Calculated properties

Crystal, Space group, Theory, Remark, Energy of mixing from Ta4N5 and Nb4N5 in the I4/m structure [meV/atom]
TaNb3N5, Cm, MS1, doubtful: it includes the strain energy of another functional's geometry, -7.286